DFT results

Compound	Symmetry	Method	Remark	Alloy formation enthalpy from the Cmcm parent compounds PbSbO<sub>2</sub>I and PbAsO<sub>2</sub>I [meV/atom]
Pb<sub>2</sub>SbAsO<sub>4</sub>I<sub>2</sub>	Amm2	LDA	doubtful: it includes the strain energy of another functional's geometry	5.625